| crystal | space group | theory | energy of mixing from Cr3Mo3Ge2 and V3Cr3Ge2 in the R32 structure [meV/atom] |
|---|---|---|---|
| VCr3Mo2Ge2 | No. 5 | MACE-MPA-0 (machine-learned potential) | -1.151 |
| V3Cr6Mo3Ge4 | No. 1 | MACE-MPA-0 (machine-learned potential) | -2.585 |